{"formula": "single molybdenum adatom on Ta(110) whose surface layer is a quarter Ir", "xc": "transition-state theory on RPBE with r²SCAN+rVV10's prefactor", "remark": "not checked against measurements; the added element's arrangement is assumed; the prefactor is assumed, and may be tenfold off", "rate per path of exchange with a surface atom (25 °C) [s⁻¹]": 1.1e-07, "rate per path of exchange with a surface atom (100 °C) [s⁻¹]": 0.0010, "rate per path of exchange with a surface atom (250 °C) [s⁻¹]": 36, "rate per path of exchange with a surface atom (400 °C) [s⁻¹]": 12000}
{"formula": "a single Co adatom on Cu(111) with In in a quarter of its top layer", "xc": "transition-state theory on PBEsol with r²SCAN+rVV10's prefactor", "remark": "not checked against measurements; the added element's arrangement is assumed; the prefactor is assumed, and may be tenfold off", "rate per path of exchange with a surface atom (25 °C) [s⁻¹]": 0.011, "rate per path of exchange with a surface atom (100 °C) [s⁻¹]": 8.6, "rate per path of exchange with a surface atom (250 °C) [s⁻¹]": 18000, "rate per path of exchange with a surface atom (400 °C) [s⁻¹]": 1.2e+06}
{"formula": "single Ir adatom on Ir(111) with a 3:1 Ir:Zn mixed surface layer", "xc": "transition-state theory on PBEsol with r²SCAN+rVV10's prefactor", "remark": "not checked against measurements; the added element's arrangement is assumed; the prefactor is assumed, and may be tenfold off", "rate per path of exchange with a surface atom (25 °C) [s⁻¹]": 6.5e-09, "rate per path of exchange with a surface atom (100 °C) [s⁻¹]": 8.7e-05, "rate per path of exchange with a surface atom (250 °C) [s⁻¹]": 4.4, "rate per path of exchange with a surface atom (400 °C) [s⁻¹]": 1800}
{"formula": "a single Co adatom on Ru(0001) with Si in a quarter of its top layer", "xc": "transition-state theory on PBEsol", "remark": "not checked against measurements; the added element's arrangement is assumed; the prefactor is assumed, and may be tenfold off", "rate per path of exchange with a surface atom (25 °C) [s⁻¹]": 300, "rate per path of exchange with a surface atom (100 °C) [s⁻¹]": 34000, "rate per path of exchange with a surface atom (250 °C) [s⁻¹]": 7.5e+06, "rate per path of exchange with a surface atom (400 °C) [s⁻¹]": 1.5e+08}
{"formula": "a single Mo adatom on Pd(100)", "xc": "transition-state theory on r²SCAN+rVV10 with PBEsol's prefactor", "remark": "this method missed its lab check on barriers; the adatom is metastable, as it's lower once it enters or rearranges the surface; functionals disagree on its spin; the slab's magnetism may be an artefact; the prefactor is assumed, and may be tenfold off; only a scale, as the barrier is under 3 kT", "rate per path of exchange with a surface atom (400 °C) [s⁻¹]": 2.9e+11}
{"formula": "single molybdenum adatom on W(110) whose surface layer is a quarter Pd", "xc": "transition-state theory on PBEsol with r²SCAN+rVV10's prefactor", "remark": "not checked against measurements; the added element's arrangement is assumed; the prefactor is assumed, and may be tenfold off", "rate per path of exchange with a surface atom (25 °C) [s⁻¹]": 1.5e-05, "rate per path of exchange with a surface atom (100 °C) [s⁻¹]": 0.045, "rate per path of exchange with a surface atom (250 °C) [s⁻¹]": 430, "rate per path of exchange with a surface atom (400 °C) [s⁻¹]": 69000}
{"formula": "single W adatom on one layer of pseudomorphic Ag on Mo(110)", "xc": "transition-state theory on RPBE with r²SCAN+rVV10's prefactor", "remark": "not checked against measurements; the clean slab's structure differs between functionals; the added element's arrangement is assumed; the prefactor is assumed, and may be tenfold off", "rate per path of exchange with a surface atom (25 °C) [s⁻¹]": 290000, "rate per path of exchange with a surface atom (100 °C) [s⁻¹]": 6.6e+06, "rate per path of exchange with a surface atom (250 °C) [s⁻¹]": 2.4e+08, "rate per path of exchange with a surface atom (400 °C) [s⁻¹]": 1.7e+09}
{"formula": "single ruthenium adatom on Co(0001) whose surface layer is a quarter Ge", "xc": "transition-state theory on RPBE", "remark": "not checked against measurements; functionals disagree on its spin; the added element's arrangement is assumed; the prefactor is assumed, and may be tenfold off", "rate per path of exchange with a surface atom (25 °C) [s⁻¹]": 45, "rate per path of exchange with a surface atom (100 °C) [s⁻¹]": 5600, "rate per path of exchange with a surface atom (250 °C) [s⁻¹]": 1.4e+06, "rate per path of exchange with a surface atom (400 °C) [s⁻¹]": 2.9e+07}
{"formula": "Ir adatom on Rh(100)", "xc": "transition-state theory on PBEsol with r²SCAN+rVV10's prefactor", "remark": "the same calculation in r2SCAN+rVV10 missed its lab check on barriers; functionals disagree on its spin; the prefactor is assumed, and may be tenfold off", "rate per path of exchange with a surface atom (25 °C) [s⁻¹]": 2e-05, "rate per path of exchange with a surface atom (100 °C) [s⁻¹]": 0.053, "rate per path of exchange with a surface atom (250 °C) [s⁻¹]": 420, "rate per path of exchange with a surface atom (400 °C) [s⁻¹]": 62000}
{"formula": "a single Al adatom on Al(111) with Zn in a quarter of its top layer", "xc": "transition-state theory on r²SCAN+rVV10", "remark": "not checked against measurements; a lower route may have been missed; the added element's arrangement is assumed; the prefactor is assumed, and may be tenfold off", "rate per path of exchange with a surface atom (25 °C) [s⁻¹]": 2.5e+06, "rate per path of exchange with a surface atom (100 °C) [s⁻¹]": 4.3e+07, "rate per path of exchange with a surface atom (250 °C) [s⁻¹]": 1.1e+09, "rate per path of exchange with a surface atom (400 °C) [s⁻¹]": 6.8e+09}